Calculated properties

1. intermetallic Co₅Pd₂ (C2/m), +1.5% equibiaxial strain in (100): GGA-PBEsol calculated Eg 0.00 eV
2. AlBN2 (Pmm2), at 6 GPa: vdW-DF-C09 calculated Eg 2.58 eV
3. strontium zirconium ruthenium oxide Sr₂ZrRuO₆ (I4/m), [100] axis strained uniaxially by +2.4%: AM05 calculated Eg 0.00 eV
4. Ge2Sc2S5, sheet: HSE calculated Eg 1.50 eV
5. sodium bismuth titanium oxide NaBiTi₂O₆ (C2/m): HSEsol calculated Eg 4.03 eV; vs measured: Na0.5Bi0.5TiO3 (alloy, R3c): optical gap 3.03 eV (ceramic, direct-gap Tauc plot, UV-visible Tauc plot)
6. HfTi3O8 (C222), -1% biaxial strain in the (001) plane: GGA-PBE calculated Eg 2.30 eV
7. ordered Zn₃P₀.₅As₁.₅ (R3̄m): DFT-LDA calculated Eg 0.00 eV
8. ordered Mg₀.₂Zn₀.₈S (I4̄): HSE06@PBE calculated Eg 3.53 eV
9. magnesium bismuth oxide Mg₂Bi₂O₇ (C2/m): HSE06@PBE calculated Eg 1.88 eV
10. InGa2AlSb4 (Pmm2), -2.4% biaxial strain in the (001) plane: HSE calculated Eg 0.83 eV
11. niobium molybdenum sulfide NbMoS₄, freestanding sheet, uniaxially strained in-plane by +1.5%, normal to a shortest lattice vector: PW91 calculated Eg 0.00 eV
12. KRbAl2Ge2O8 (P3): GGA-PBE calculated Eg 3.64 eV
13. tantalum selenide TaSe₂, freestanding sheet: optB88-vdW calculated Eg 0.00 eV
14. BN (Fmm2), [001] axis strained uniaxially by -3%: GFN1-xTB (tight binding) calculated Eg 3.89 eV; vs measured: unstrained BN (hexagonal, P63/mmc): band gap 6.0 eV (direct)
15. Fe₂In₂CSe (P4mm), +1.6% equibiaxial strain in (001): GGA-PBE calculated Eg 0.00 eV
16. GeZnSSe (Pmm2): WC calculated Eg 0.00 eV